We ran rVV10 on C8H18N2Te4 [C2/m] and found that its hole mass (harmonic mean over directions) is 0.738 m_e.

When ZnMg2O3 [I4/mmm] is calculated with LDA, the hole mass (harmonic mean over directions) is 0.799 m_e.

When wurtzite boron phosphide is calculated with LDA, the hole mass (harmonic mean over directions) is 0.371 m_e.

When TiCdN2 [P3m1] is calculated with rVV10, the hole mass (harmonic mean over directions) is 0.382 m_e.